Simulation summary

At the DFT-r2SCAN level, ordered Cs$_{0.5}$K$_{0.5}$NaTe (space group #99) shows a softest optical mode frequency at q = 0 (negative if unstable) of 51.25 cm-1.